Simulation summary

## α-quartz silica (space group P3₂21, No. 154), Tc-for-Si substitution, total magnetization (μB): 3 for q = 0, 4 for q = -1
DD-r²SCAN results
remark: such values missed their lab check
vertical emission energy for radiative electron capture at charge state 0: 2.57 eV
vertical photoionisation energy for electron release from charge state -1: 6.08 eV
vertical emission energy for radiative capture of a hole by the defect in charge state -1: 4.50 eV
vertical photoionization energy for hole emission from charge state 0: 8.01 eV

## wurtzite aluminum nitride, Tc-for-Al substitution, total spin moment of 0 μB in the 0 charge state and 1 μB in the -1 charge state, with a metastable structure in the -1 charge state
DFT-HSE06 results
remark: such energies were too low in their lab check
vertical emission energy for radiative electron capture at charge state 0: 0.54 eV
vertical photoionisation energy for electron release from charge state -1: 2.07 eV
vertical emission energy for radiative capture of a hole by the defect in charge state -1: 3.52 eV
vertical photoionization energy for hole emission from charge state 0: 5.05 eV

## HZO (HfZrO₄) (space group Pc, No. 7), Sc-for-Hf substitution, total magnetization (μB): 1 for q = 0, 0 for q = -1
DFT-HSE06 results
remark: the same atoms are lower as another defect; such energies were too low in their lab check
vertical emission energy for radiative electron capture at charge state 0: 3.60 eV

## monoclinic HfO2 (space group P21/c), Y on Hf's site next to interstitial H, net spin 1 μB at charge +1 and 0 μB at charge 0
DFT-HSE06 results
remark: such energies were too low in their lab check
vertical emission energy for radiative electron capture at charge state +1: 4.13 eV

## diamond-cubic Ge (space group Fd-3m), N on Ge's site next to Sn on Ge's site, net spin 1 μB at charge 0 and 0 μB at charge -1
DFT-HSE06 results
remark: such energies were too low in their lab check
vertical emission energy for radiative electron capture at charge state 0: 0.16 eV
vertical photoionization energy for hole emission from charge state 0: 0.63 eV

## wurtzite gallium nitride, complex formed by a Zn-for-Ga substitution and an In-for-Ga substitution, total magnetization (μB): 1 for q = 0, 0 for q = -1
DFT-r2SCAN results
remark: such energies were too low in their lab check
vertical emission energy for radiative electron capture at charge state 0: 1.96 eV
vertical photoionisation energy for electron release from charge state -1: 2.33 eV
vertical photoionization energy for hole emission from charge state 0: 0.41 eV

## diamond cubic Si (space group Fd-3m), Zn on Si's site next to interstitial Si, net spin 0 μB at charge +2 and 1 μB at charge +1
DFT-HSE06 results
remark: it has rearranged away from the named sites; such energies were too low in their lab check
vertical emission energy for radiative electron capture at charge state +2: 0.81 eV
vertical photoionisation energy for electron release from charge state +1: 0.83 eV
vertical emission energy for radiative capture of a hole by the defect in charge state +1: 0.31 eV
vertical photoionization energy for hole emission from charge state +2: 0.33 eV

## Si2N2O (space group Cmc21), Cr on Si's site, net spin 2 μB at charge 0 and 3 μB at charge -1
HISS results
remark: such values missed their lab check
vertical emission energy for radiative electron capture at charge state 0: 2.74 eV
vertical photoionisation energy for electron release from charge state -1: 5.24 eV
vertical emission energy for radiative capture of a hole by the defect in charge state -1: 2.19 eV
vertical photoionization energy for hole emission from charge state 0: 4.69 eV

## cubic zinc selenide, Pb-for-Zn substitution, total magnetization (μB): 0 for q = +2, 1 for q = +1
DFT-r2SCAN results
remark: such energies were too low in their lab check
vertical emission energy for radiative electron capture at charge state +2: 1.51 eV
vertical photoionization energy for hole emission from charge state +2: 0.37 eV

## zinc-blende GaAs (space group F-43m), Te on As's site next to a vacancy of Ga, net spin 2 μB at charge 0 and 1 μB at charge -1
DFT-r2SCAN results
remark: depends on the cell's size; such energies were too low in their lab check
vertical emission energy for radiative electron capture at charge state 0: 0.67 eV
vertical photoionisation energy for electron release from charge state -1: 0.84 eV
vertical emission energy for radiative capture of a hole by the defect in charge state -1: 0.12 eV
vertical photoionization energy for hole emission from charge state 0: 0.29 eV

## β-Ga2O3 (space group C2/m), Au on Ga's site, on the Ga site with 6 O neighbours at a mean 2.00 Å, net spin 1 μB at charge +1 and 0 μB at charge 0
DFT-HSE06 results
remark: the host also self-traps holes; such energies were too low in their lab check
vertical emission energy for radiative capture of a hole by the defect in charge state 0: 0.89 eV
vertical photoionization energy for hole emission from charge state +1: 3.21 eV

## baddeleyite (zirconium dioxide), As-for-O substitution, O site, CN = 4 (Zr), d_avg = 2.21 Å, M = 1 μB (q = +4), 0 μB (q = +3)
DD-r²SCAN results
remark: it has rearranged away from the named sites; one charge is never the lowest (negative U); such values missed their lab check
vertical emission energy for radiative electron capture at charge state +4: 3.09 eV
vertical photoionisation energy for electron release from charge state +3: 4.87 eV

## cubic magnesium oxide (MgO) (space group Fm-3m, No. 225), Zn-for-Mg substitution, total magnetization (μB): 1 for q = +1, 0 for q = 0
DD-r²SCAN results
remark: such values missed their lab check
vertical emission energy for radiative electron capture at charge state +1: 6.79 eV
vertical photoionization energy for hole emission from charge state +1: 1.83 eV

## rutile TiO2 (space group P42/mnm), Au on Ti's site, net spin 1 μB at charge 0 and 0 μB at charge -1, in a metastable form at charge 0 and -1
HISS results
remark: one charge is never the lowest (negative U); depends on the cell's size; the host also self-traps holes; a lower state was found; such values missed their lab check
vertical emission energy for radiative capture of a hole by the defect in charge state -1: 0.69 eV
vertical photoionization energy for hole emission from charge state 0: 3.14 eV

## wurtzite zinc oxide (space group P6₃mc, No. 186), As-for-O substitution, total magnetization (μB): 2 for q = +1, 1 for q = 0
DFT-r2SCAN results
remark: such energies were too low in their lab check
vertical emission energy for radiative electron capture at charge state +1: 0.21 eV
vertical photoionisation energy for electron release from charge state 0: 1.22 eV
vertical photoionization energy for hole emission from charge state +1: 1.05 eV

## hexagonal lanthana, C-for-La substitution, total spin moment of 0 μB in the -1 charge state and 1 μB in the -2 charge state, with a metastable structure in the -1 charge state
DFT-r2SCAN results
remark: it has rearranged away from the named sites; one charge is never the lowest (negative U); the same atoms are lower as another defect; the host also self-traps holes; such energies were too low in their lab check
vertical emission energy for radiative capture of a hole by the defect in charge state -2: 2.31 eV

## beta-silicon nitride, complex formed by an interstitial O atom and an O-for-N substitution, N site, CN = 3 (Si), d_avg = 1.73 Å, M = 1 μB (q = 0), 0 μB (q = -1)
DFT-HSE06 results
remark: such energies were too low in their lab check
vertical emission energy for radiative electron capture at charge state 0: 3.04 eV
vertical photoionization energy for hole emission from charge state 0: 2.72 eV

## hexagonal germania, B-for-Ge substitution, total spin moment of 2 μB in the +1 charge state and 1 μB in the 0 charge state, with a metastable structure in the 0 charge state
DD-r²SCAN results
remark: the same atoms are lower as another defect; such values missed their lab check
vertical emission energy for radiative electron capture at charge state +1: 4.35 eV
vertical photoionisation energy for electron release from charge state 0: 7.52 eV
vertical emission energy for radiative capture of a hole by the defect in charge state 0: 0.30 eV
vertical photoionization energy for hole emission from charge state +1: 3.47 eV

## cubic carbon (C) (space group Fd-3m, No. 227), Mg–vacancy pair, total magnetization (μB): 2 for q = -2, 1 for q = -3
DD-r²SCAN results
remark: an unsure charge correction; such values missed their lab check
vertical emission energy for radiative electron capture at charge state -2: 1.19 eV
vertical photoionisation energy for electron release from charge state -3: 1.29 eV
vertical emission energy for radiative capture of a hole by the defect in charge state -3: 4.30 eV
vertical photoionization energy for hole emission from charge state -2: 4.40 eV

## cubic yttria, Zn-for-Y substitution, Y site, CN = 6 (O), d_avg = 2.28 Å, M = 2 μB (q = +1), 1 μB (q = 0)
HISS results
remark: the same atoms are lower as another defect; such values missed their lab check
vertical emission energy for radiative electron capture at charge state +1: 3.65 eV
vertical photoionisation energy for electron release from charge state 0: 6.31 eV

## monoclinic IGZO (InGaZnO₄) (space group P2/m, No. 10), complex formed by an interstitial F atom and a Mg-for-Zn substitution, ordered-cation model, N↑ − N↓ equivalent to 2 μB at q = +1 and 1 μB at q = 0, q = 0 not in its lowest-energy configuration but a metastable one
DD-r²SCAN results
remark: the same atoms are lower as another defect; the spin is unsure; such values missed their lab check
vertical emission energy for radiative electron capture at charge state +1: 1.63 eV
vertical photoionization energy for hole emission from charge state +1: 2.45 eV

## BN (space group F-43m), Mn on B's site, net spin 2 μB at charge +2 and 1 μB at charge +1
DFT-HSE06 results
remark: such energies were too low in their lab check
vertical emission energy for radiative electron capture at charge state +2: 5.11 eV
vertical photoionization energy for hole emission from charge state +2: 0.68 eV

## bixbyite indium(III) oxide (space group Ia-3, No. 206), Ru-for-In substitution, In site, CN = 6 (O), d_avg = 2.18 Å, M = 2 μB (q = +1), 1 μB (q = 0)
DD-r²SCAN results
remark: the host also self-traps holes; such values missed their lab check
vertical emission energy for radiative capture of a hole by the defect in charge state 0: 2.17 eV

## 3C-silicon carbide, W-for-Si substitution, total magnetization (μB): 1 for q = +1, 2 for q = 0
DFT-r2SCAN results
remark: such energies were too low in their lab check
vertical emission energy for radiative electron capture at charge state +1: 0.07 eV
vertical photoionisation energy for electron release from charge state 0: 0.63 eV
vertical emission energy for radiative capture of a hole by the defect in charge state 0: 1.09 eV
vertical photoionization energy for hole emission from charge state +1: 1.66 eV